{"formula": "cyclic C(O)CH₂CH₂CHCHCH₂CH₂CH adsorbed on the Cu(111) surface", "xc": "r2SCAN+rVV10//rev-vdW-DF2", "remark": "the same calculation in rev-vdW-DF2 missed its lab check", "reaction energy to form it from the gases H₂O, CH₄ and H₂ [eV]": 8.76}
{"formula": "reaction NH3* → NH2* + H* on Ru(0001) precovered with 2.9 tmm per nm²", "case": "1.02 nm² cell, tmm: trimethylenemethane", "xc": "harmonic transition-state theory on r2SCAN+rVV10//rev-vdW-DF2", "remark": "the same calculation in rev-vdW-DF2 missed its lab check on clean surfaces' barriers", "log10 kf(200 °C) in s⁻¹": 3.8, "log10 kf(300 °C) in s⁻¹": 5.5, "log10 kf(400 °C) in s⁻¹": 6.7, "log10(k_rev/s⁻¹) at 300 °C, per site at unit coverages": 0.4, "log10 γ (reaction probability per gas-phase collision with the surface, no blocking by the layer, 300 °C)": -8.0}
{"formula": "Ga-Zn-O in the amorphous phase (Ga:Zn at. ratio 1:5)", "case": "O atom (bonded to 1 Ga and 2 Zn; 3.67 Å from the defect) at an O vacancy (charge +2; the missing O was bonded to 1 Ga and 3 Zn; nearest metals Zn at 2.3 Å, Zn at 2.4 Å, Ga at 2.7 Å, Zn at 2.7 Å and Zn at 3.2 Å)", "xc": "r2SCAN meta-GGA", "remark": "such values missed their lab check; a learned potential made the glass", "NQCC C_Q for ¹⁷O [MHz]": -5.02, "asymmetry ηQ of the quadrupole coupling tensor": 0.89}
{"formula": "bare (0001)-oriented β-Si₃N₄ surface", "case": "C atom (in C2H5; bonded to 2 H and C, and to Si of the surface) of reacted ZnEt2 (split into C2H5Zn (on N and Si) and C2H5 (on Si)), adsorbate coverage of 0.67 per nm²", "xc": "r2SCAN+rVV10", "remark": "the surface is metastable, as it has a lower form; other products may be lower", "minimum C–H bond length [Å]": 1.09, "longest C–H bond [Å]": 1.10, "length of the C–C bond [Å]": 1.53, "interatomic distance of the C-Si bond (adsorbate to substrate) [Å]": 1.86, "height relative to the topmost heavy atom of the surface before adsorption [Å]": 1.5}
{"formula": "H/Si₀.₅Ge₀.₅(100)-(2×1) with two H per dimer, one on each atom", "case": "C atom (in C5H9O2; bonded to H, O and 2 C) of reacted acetylacetone (enol) (turned into C5H9O2 (with H from the slab, on Si)), adsorbate coverage of 0.82 per nm²", "xc": "HSE06 ΔSCF on r2SCAN+rVV10 geometries", "remark": "one random arrangement of the alloy; other products may be lower", "C 1s BE (vs. E_vac of the adsorbate-free surface, one-point calibration to experiment) [eV]": 291.01}
{"formula": "Mn at the Σ3 (112)[1-10] symmetric tilt grain boundary in fcc Ir", "case": "substituting on the most open Ir site, one solute atom per 0.72 nm²", "xc": "r2SCAN meta-GGA", "remark": "this method missed its lab check", "segregation energy ΔE_seg from a bulk Ir substitutional site (negative if bound) [eV]": 0.06}
{"formula": "superlattice of alternating (111) layers of perovskite SrTiO₃ and LaAlO₃", "case": "2 and 2 cation planes in turn, stress-free, space group R3, pseudocubic axes a ≤ b ≤ c", "xc": "r2SCAN+rVV10", "remark": "this method missed its lab check; functionals give different space groups; the cell is polar, so this may be a frozen ferroelectric's response; omits the quantum motion that keeps real SrTiO3 non-polar", "soft-mode wavenumber along a [cm-1]": 44, "soft-mode frequency along the b axis [cm-1]": 155, "c-axis soft-mode frequency [cm-1]": 155, "a-axis soft-mode contribution normalized to the a-axis ionic dielectric constant": 0.11, "b-axis soft-mode contribution normalized to the b-axis ionic dielectric constant": 0.18, "proportion of the ionic dielectric response along c arising from the soft phonon": 0.18}
{"formula": "gas-phase reaction AgCl(CO) → AgCl + CO", "xc": "CCSD(T)//PBE0-D3(BJ)", "remark": "not checked against measurements", "bond dissociation enthalpy, ΔH_298 [kJ mol⁻¹]": 107.5}
{"formula": "HZO", "sg": "#7", "case": "N at the O position adjacent to C at the O position, polar orthorhombic, plane-by-plane Hf/Zr (001) stacking, charge q = +3, at the O position with 2 bonds to Hf (d = 2.04–2.13 Å) and 1 to Zr (d = 2.17 Å) and that with 2 bonds to Hf (d = 2.13–2.25 Å) and 2 to Zr (d = 2.13–2.26 Å)", "xc": "r2SCAN meta-GGA", "remark": "such values missed their lab check, which had only other elements", "defect-induced change in the 3d binding energy of one zirconium atom 2.6 Å from the center of the defect (initial-state model, relative to the perfect crystal) [eV]": 0.36, "defect-induced change in the 3d binding energy of one zirconium atom 3.0 Å from the center of the defect (initial-state model, relative to the perfect crystal) [eV]": 0.53, "defect-induced change in the 3d binding energy of one zirconium atom 3.6 Å from the center of the defect (initial-state model, relative to the perfect crystal) [eV]": 0.52}
{"formula": "diamond cubic Si", "sg": "Fd-3m", "case": "In on Si's site, charge -1, no free-carrier scattering", "xc": "r2SCAN + T-matrix and Boltzmann transport", "remark": "this method missed its lab check on dopants that give free carriers", "300 K lattice thermal conductivity at a defect density of 1E17 cm-3 [W m⁻¹ K⁻¹]": 164, "phononic thermal conductivity at room temperature with 1 × 10¹⁸ defects per cubic centimeter [W m⁻¹ K⁻¹]": 157, "lattice thermal conductivity (LTC) with 1 × 10^19 defects/cm^3 at room temperature [W m⁻¹ K⁻¹]": 131, "lattice heat conductivity for 1 × 10²⁰ defects per cubic centimetre at room temperature [W m⁻¹ K⁻¹]": 72.7, "kL (300 K, defect conc. 1e21 cm⁻³) [W m⁻¹ K⁻¹]": 24.8}
{"formula": "AlCl₃ on fluorinated r-TiO₂(110) with terminal and bridging F densities of 5.2 and 5.2 nm⁻²", "case": "molecular adsorption, coverage 0.87 nm⁻²", "xc": "r2SCAN+rVV10", "remark": "the gap nearly closes, so it's sensitive to the cell and method; the surface is metastable, as it has a lower form", "net charge of the adsorbed species by Bader partitioning [e]": 0.08, "VL shift upon adsorption [eV]": 1.19}
{"formula": "reaction of the HF₂⁻ anion with Ge(OH)₃–SiH₃ (model compound for SiGe) that cleaves the Ge–Si linkage in water", "case": "3 extra explicit H2O, [etchant] = 1 M, associative pathway", "xc": "ωB97M-V/SMD//B3LYP-D4", "remark": "this method missed its lab check", "ΔG of the reactant complex vs. separated reactants (25 °C) [kJ mol⁻¹]": 11.1, "Gibbs free energy of the first transition state (Ge-F bond formation) relative to the separated reactants at 25 °C [kJ mol⁻¹]": 41.8, "relative free energy ΔG of the adduct IM1 at 25 °C (separated reactants taken as zero) [kJ mol⁻¹]": 19.3, "Gibbs free energy of TS2 (Ge–Si bond cleavage) relative to the separated reactants at 25 °C [kJ mol⁻¹]": 148.6, "second-intermediate free energy referenced to the free reactants (bond broken, entering group bonded to the centre, 25 °C) [kJ mol⁻¹]": 140.8, "free energy of the third transition state (2 hydrogen transfers) relative to the isolated reactants at 25 °C [kJ mol⁻¹]": 161.7}
{"formula": "molybdenum", "sg": "#229", "case": "freestanding 1.1-nm-thick (100)-oriented thin film, 7 atomic planes, ordered array of 10.1 N adatoms per nm² on the upper surface, at 300 K, current flow in the [011] direction", "xc": "r2SCAN meta-GGA", "remark": "not checked against measurements; magnetic here, unlike the bulk, perhaps spuriously; another spin state competes", "ballistic conductance per unit width [G₀/nm]": 11.5, "ballistic conductance per unit cross-sectional area [×10¹⁵ S/m²]": 0.807, "Sharvin conductance per unit area relative to the bulk value": 0.701, "conductivity relative to bulk at the same constant relaxation time": 0.325, "majority-spin fraction of the ballistic conductance [%]": 57}
{"formula": "surface decomposition of SiHF₂* to SiHF* + F* on the Si termination of TiSi₂(111) in the C54 phase", "xc": "optB88-vdW//rev-vdW-DF2", "remark": "not checked against measurements", "reaction energy with each species adsorbed separately [eV]": 0.23}
{"formula": "the transition state of the gas-phase addition WOCl4 + SiH4 → WH(SiH3O)Cl4", "case": "singlet path", "xc": "ωB97X-D3(BJ)", "imaginary frequency magnitude [cm-1]": 330, "W–Si bond length (additional bond between the reactants) [Å]": 2.83, "W-Si Mayer bond order (extra bond between the reactants)": 0.28, "Hirshfeld charge of the first reactant fragment [e]": -0.06}
{"formula": "conversion of [Si(OH)₄] to [Si(C₄H₅O₆)(OH)₃] in water with uptake of C₄H₆O₆ and release of H₂O", "case": "ligand, in any protonation state: L-tartrate", "xc": "r2SCAN-D4/SMD//B3LYP-D4 with no outer waters", "remark": "not checked against measurements, and ωB97M-V/SMD's mean absolute error on binding constants is 8.1 log units", "decadic logarithm of Keq at 25 °C": -2.2}
{"formula": "short-circuited Al(111)/wurtzite Al₀.₆₇Sc₀.₃₃N(0001)/Al(111) capacitor", "case": "8 cation planes thick, ordered alloy with zigzag chains of the rarer cation, fcc Al strained to fit the film, abrupt single-domain model, with 2/3 N added for each outermost cation at its top interface", "xc": "LDA on r2SCAN+rVV10 geometries", "remark": "not checked against measurements; an electrode reconstructed; such voltages were far off in lab checks, mostly with the wrong sign", "built-in potential Vbi (n-type Schottky barrier at the top electrode minus that at the bottom, at D = 0) [V]": -0.03}
{"formula": "acac* + H₂O* → Hacac* + OH* on Rh(211)", "case": "Hacac: acetylacetone (enol), acac: acetylacetonate", "xc": "harmonic transition-state theory on r2SCAN+rVV10//rev-vdW-DF2", "remark": "the same calculation in rev-vdW-DF2 missed its lab check on barriers; the slab's lower magnetic state isn't used", "common logarithm of the rate constant of the forward reaction in s⁻¹ per site, at 200 °C and unit coverages": 9.2, "common logarithm of the rate constant of the forward reaction in s⁻¹ per site, at 300 °C and unit coverages": 9.6, "common logarithm of the rate constant of the forward reaction in s⁻¹ per site, at 400 °C and unit coverages": 9.9, "log10(k_rev/s⁻¹) at 300 °C, per site at unit coverages": 9.3}
{"formula": "isolated neutral Ar–I atom pair", "case": "most stable electronic state found, E = 0 for the dissociated atoms", "xc": "scalar-relativistic r2SCAN", "remark": "not checked against measurements", "two-body interaction energy at 1.2 Å separation [eV]": 86.91, "two-body interaction energy at 1.3 Å separation [eV]": 59.87, "two-body interaction energy at 1.4 Å separation [eV]": 41.43, "two-body interaction energy at 1.5 Å separation [eV]": 29.04, "two-body interaction energy at 1.6 Å separation [eV]": 20.70, "two-body interaction energy at 1.8 Å separation [eV]": 10.74}
{"formula": "wurtzite AlN with B on 8.33% of the cation sites, with the dopants filling whole columns along c", "case": "stress-free, Al44B4N48 cell", "xc": "GGA-PBEsol", "ε11^S (static, ⊥ c)": 8.56, "static dielectric constant along c at fixed strain": 10.05}
{"formula": "tantalum disilicide", "sg": "#180", "case": "Si-site vacancy", "xc": "r2SCAN + dilute-defect thermodynamics", "remark": "not checked against measurements", "low-temperature effective formation energy at exact stoichiometry [eV]": 1.95}
{"formula": "ZB gallium arsenide", "case": "interstitial H adjacent to B at the Ga position, charge 0, C3v symmetry, local vibrational mode: the 2nd highest of 4, a bend or wag of H across its bond to B, 2-fold degenerate", "xc": "r2SCAN meta-GGA", "ω_harm [cm-1]": 785, "harmonic vibrational frequency (64-site supercell, single k-point) [cm-1]": 772, "mode wavenumber in the harmonic approximation (defect B as B-10 rather than B-11) [cm-1]": 788}
{"formula": "B-O bond cleavage in B(OH)F-OSi(OH)₃ (a borosilicate glass cluster model) by F⁻ in aqueous solution", "case": "3 extra explicit H2O, [etchant] = 1 M, associative pathway", "xc": "ωB97M-V/C-PCM//B3LYP-D4", "remark": "this method missed its lab check", "ΔG of the reactant complex vs. separated reactants (25 °C) [kJ mol⁻¹]": -11.5, "Gibbs free energy of the first transition state (B-F bond formation) relative to the separated reactants at 25 °C [kJ mol⁻¹]": 8.3, "Gibbs free energy of the intermediate (adduct) relative to the separated reactants at 25 °C [kJ mol⁻¹]": -41.6, "G_rel of the product complex (25 °C, reference: infinitely separated reactants) [kJ mol⁻¹]": -31.2}
{"formula": "gaseous ZrH3Cl", "case": "name: chlorotrihydridozirconium", "xc": "ωB97M-V without VV10//ωB97X-D3(BJ)", "remark": "not checked against measurements", "mean electronic polarisability at zero frequency [Å3]": 9.29}